Boltzmann equation in PET-MAD, on a structure that the potential relaxed and DFT didn't, with Sc's mass set to 175 predicts that LiScPt<sub>2</sub>Be<sub>8</sub> [No. 160] (temperature: 300, mass of: Sc, mass: 175.0) has a mean lattice thermal conductivity at 300 K by the Boltzmann equation in a learned potential, with one element's mass changed of 6.18 W/(m K), a lattice thermal conductivity in its best direction at 300 K by the Boltzmann equation in a learned potential, with one element's mass changed of 6.77 W/(m K), a lattice thermal conductivity in its worst direction at 300 K by the Boltzmann equation in a learned potential, with one element's mass changed of 5.01 W/(m K), a ratio of the best direction's lattice thermal conductivity to the worst's at 300 K by the Boltzmann equation in a learned potential, with one element's mass changed of 1.35, a mean lattice thermal conductivity with one isotope of each element at 300 K by the Boltzmann equation in a learned potential, with one element's mass changed of 6.24 W/(m K) and a mean width of the phonons, as a share of their frequency, at 300 K by the Boltzmann equation in a learned potential, with one element's mass changed of 1.10 %. Boltzmann equation in PET-MAD, on a structure that the potential relaxed and DFT didn't, with Rb's mass set to 39.1 gives RbInHf<sub>2</sub>N<sub>4</sub> [No. 166] (temperature: 300, mass of: Rb, mass: 39.1) a mean lattice thermal conductivity at 300 K by the Boltzmann equation in a learned potential, with one element's mass changed of 11.40 W/(m K), a lattice thermal conductivity in its best direction at 300 K by the Boltzmann equation in a learned potential, with one element's mass changed of 15.04 W/(m K), a lattice thermal conductivity in its worst direction at 300 K by the Boltzmann equation in a learned potential, with one element's mass changed of 4.13 W/(m K), a ratio of the best direction's lattice thermal conductivity to the worst's at 300 K by the Boltzmann equation in a learned potential, with one element's mass changed of 3.64, a mean lattice thermal conductivity with one isotope of each element at 300 K by the Boltzmann equation in a learned potential, with one element's mass changed of 11.53 W/(m K) and a mean width of the phonons, as a share of their frequency, at 300 K by the Boltzmann equation in a learned potential, with one element's mass changed of 1.92 %.